Crystal	Space group	Functional	Refractive index at long wavelengths	Electronic permittivity	Refractive index at 589 nm	Birefringence at long wavelengths	Birefringence at 589 nm	Abbe number
LiAl2SbO6	R3	r2SCAN shifted to the HSE06 gap	1.80	3.25	1.82	0.033	0.036	54